First-principles data

Q: What does r2SCAN+rVV10 give for the band of the symmetric Si-C stretch of CH3 bonded to Si (mixed with the symmetric Si-O stretch of O bonded to two Si; one mode per cell) at the reacting site before the step O-SiMe3* + AlCl3 → O-AlCl2* + SiMe3Cl (earlier: SiMe3(NMe2) binds at O-H and loses NMe2 as HNMe2) on SiO₂(101) (α-cristobalite, 4.9 single silanols/nm²) (1.6 nm² cell) (remark: not checked against measurements; less sure, as it couples to atoms that were held)?
A: The absolute IR intensity A per cell (E-field perpendicular to the surface) is 5.6 km/mol.